Simulation summary

hybrid DFT (HSE06) gives the wolframite-type iron vanadate (001) surface (9.5 Å thick film) (remark: not the ground state) a net moment of 0.83 μB per atom.
DFT (PBEsol) gives the TiWHf2O8 (100) surface (space group Imm2) (10.0 Å thick film) a net moment of 0.16 μB per atom.
HISS gives the (101) surface of PdNi4 (space group I4/mmm) (10.1 Å film) (remark: doubtful: the cells may be in different spin or electronic states, so their differences needn't come from the stated change) a net moment of 0.79 μB per atom.
r2SCAN+SOC predicts that IrFeTi2 (space group Fm-3m) has a net moment of 0.22 μB per atom.
vdW-DF-C09 predicts that the (110) surface of MoMn2Al (space group P4/mmm) (8.3 Å film) has a net moment of 0.51 μB per atom.
hybrid DFT (HSE06) gives the (100) surface of Cs2OsCl5Br (space group I4mm) (10.9 Å film) a net moment of 0.22 μB per atom.
PBEsol+SOC predicts that Sn2Zn2Eu (space group P4/nmm) has a net moment of 1.38 μB per atom.
HLE16 predicts that PbRuTeO6 (space group P312) has a net moment of 0.22 μB per atom.